First-principles data

We ran r²SCAN on LiRu₂Rh in P3m1 (remark: the magnetic order is undecided) and found that its largest atomic moment is 0.35 μB, its magnetisation is 0.03 T, its size of the spin polarisation at Fermi level is 7 % and its lead of parallel spins over the best other order is -0.1 meV per magnetic atom. We ran rev-vdW-DF2 on BiTeI in R3̄m and found that its density is 6.68 g/cm³. Experiment gives BiTeI (P3m1) a density of 6.91 g/cm³. We ran GGA-PBEsol on YCBr in C2/m (wavelength: 633, thickness: 10) and found that its least plasma energy over polarisations is 0.34 eV, its ratio of the second-greatest to the greatest of the three principal plasma energies is 0.78, its width of the clear window above the lowest plasmon is 0.08 eV, its reflectance at 633 nm is 35 %, its plasmonic quality −ε1/ε2 at 633 nm is 0.00 and its lightness L* is 58. When LaPd₃Be₂ in P6/mmm is calculated with a learned potential, harmonic, on a structure that the potential relaxed and DFT didn't, the lowest optical phonon at Γ (negative if imaginary) by a learned potential is 78 cm⁻¹, the highest phonon at Γ without the LO shift by a learned potential is 526 cm⁻¹, the lowest phonon among the waves that double the cell (negative if imaginary) by a learned potential is 24 cm⁻¹, the most imaginary phonon (negative, or 0 if there is none) by a learned potential is 0 cm⁻¹, the top of the phonon spectrum by a learned potential is 554 cm⁻¹ and the mean phonon frequency by a learned potential is 223 cm⁻¹. When PbPoO₃ in P4₁ is calculated with HSE06 with spin-orbit coupling, the band gap with spin-orbit coupling in HSE06 is 2.71 eV, the spin splitting at the valence edge in HSE06 is 97 meV, the Rashba coefficient of the valence edge in HSE06 is 0.51 eV Å, the share of the valence edge's spins on one axis in HSE06 is 98 %, the overall share of the valence edge's spins on one axis in HSE06 is 50 % and the spin splitting at the conduction edge in HSE06 is 160 meV. When Gd3B2N4 in Immm is calculated with PBEsol, quasi-harmonic to first order, the mean linear thermal expansion from 300 to 1000 K by PBEsol is 9.4 10⁻⁶/K, the mean linear thermal expansion at 300 K by PBEsol is 8.1 10⁻⁶/K, the mean Grüneisen parameter at 300 K by PBEsol is 1.58 and the thermal pressure coefficient at 300 K by PBEsol is 3.86 MPa/K. When Hg₄HfCl₆ in C2/m is calculated with r²SCAN, the formation energy is -1.20 eV/atom. We ran GGA-PBE on Lu3Zr2Bi3 in P63/mcm and found that its formation energy is -0.52 eV/atom.